Computed values

* NiGeIrO6 in P-31c: r²SCAN+U bulk over shear modulus 1.90, longitudinal sound speed 6.04 km/s, transverse sound speed 3.36 km/s, mean sound speed 3.74 km/s, Debye temperature 512 K, minimum lattice thermal conductivity 1.5 W/(m K)
* Pd2P2O7 in C2/c: r²SCAN bulk over shear modulus 2.06, longitudinal sound speed 4.71 km/s, transverse sound speed 2.55 km/s, mean sound speed 2.85 km/s, Debye temperature 364 K, minimum lattice thermal conductivity 1.0 W/(m K)
* AmIF in P4/nmm: r²SCAN+rVV10 bulk over shear modulus 1.60, longitudinal sound speed 2.36 km/s, transverse sound speed 1.38 km/s, mean sound speed 1.53 km/s, Debye temperature 155 K, minimum lattice thermal conductivity 0.33 W/(m K)
* CrTaO4 in I41md: r²SCAN+U bulk over shear modulus 2.04, longitudinal sound speed 7.16 km/s, transverse sound speed 3.90 km/s, mean sound speed 4.35 km/s, Debye temperature 584 K, minimum lattice thermal conductivity 1.7 W/(m K)
* BaFeTeO6 in P312: r²SCAN+U bulk over shear modulus 2.37, longitudinal sound speed 5.32 km/s, transverse sound speed 2.77 km/s, mean sound speed 3.10 km/s, Debye temperature 374 K, minimum lattice thermal conductivity 1.0 W/(m K)
* LaSnSbO6 in P312: r²SCAN bulk over shear modulus 2.42, longitudinal sound speed 5.96 km/s, transverse sound speed 3.07 km/s, mean sound speed 3.44 km/s, Debye temperature 422 K, minimum lattice thermal conductivity 1.1 W/(m K)
* ordered CuInSe0.5S1.5 in C2: r²SCAN bulk over shear modulus 2.68, longitudinal sound speed 4.58 km/s, transverse sound speed 2.29 km/s, mean sound speed 2.56 km/s, Debye temperature 273 K, minimum lattice thermal conductivity 0.65 W/(m K)
* Sc4Pd2Al in R-3m: r²SCAN (remark: metallic, and in good metals electrons carry most of the heat) bulk over shear modulus 3.71, longitudinal sound speed 4.88 km/s, transverse sound speed 2.17 km/s, mean sound speed 2.45 km/s, Debye temperature 269 K, minimum lattice thermal conductivity 0.70 W/(m K)
* Re3S4Br in P21/c: r²SCAN bulk over shear modulus 1.20, longitudinal sound speed 2.52 km/s, transverse sound speed 1.59 km/s, mean sound speed 1.75 km/s, Debye temperature 180 K, minimum lattice thermal conductivity 0.38 W/(m K)
* ZrMnC in P-62m: r²SCAN (remark: metallic, and in good metals electrons carry most of the heat) bulk over shear modulus 1.93, longitudinal sound speed 6.57 km/s, transverse sound speed 3.64 km/s, mean sound speed 4.05 km/s, Debye temperature 523 K, minimum lattice thermal conductivity 1.4 W/(m K)
* La5YIn4 in P4/mmm: r²SCAN (remark: metallic, and in good metals electrons carry most of the heat) bulk over shear modulus 2.20, longitudinal sound speed 3.39 km/s, transverse sound speed 1.81 km/s, mean sound speed 2.02 km/s, Debye temperature 189 K, minimum lattice thermal conductivity 0.38 W/(m K)
* YFeCoP2 in I-4m2: r²SCAN (remark: metallic, and in good metals electrons carry most of the heat) bulk over shear modulus 1.57, longitudinal sound speed 6.29 km/s, transverse sound speed 3.69 km/s, mean sound speed 4.09 km/s, Debye temperature 506 K, minimum lattice thermal conductivity 1.3 W/(m K)
* Cu2ZnB2O6 in P21/c: r²SCAN bulk over shear modulus 2.00, longitudinal sound speed 5.32 km/s, transverse sound speed 2.92 km/s, mean sound speed 3.25 km/s, Debye temperature 447 K, minimum lattice thermal conductivity 1.3 W/(m K)
* La4Ir2F in Fd-3m: r²SCAN (remark: metallic, and in good metals electrons carry most of the heat) bulk over shear modulus 2.66, longitudinal sound speed 3.19 km/s, transverse sound speed 1.59 km/s, mean sound speed 1.79 km/s, Debye temperature 173 K, minimum lattice thermal conductivity 0.38 W/(m K)
* Sc3In3HfSe8 in R-3m: r²SCAN+rVV10 bulk over shear modulus 1.50, longitudinal sound speed 3.77 km/s, transverse sound speed 2.24 km/s, mean sound speed 2.48 km/s, Debye temperature 249 K, minimum lattice thermal conductivity 0.52 W/(m K)
* C8H10Br2Cl4N6O2Pd in P-1: r²SCAN+rVV10 bulk over shear modulus 2.37, longitudinal sound speed 3.33 km/s, transverse sound speed 1.73 km/s, mean sound speed 1.94 km/s, Debye temperature 244 K, minimum lattice thermal conductivity 0.68 W/(m K)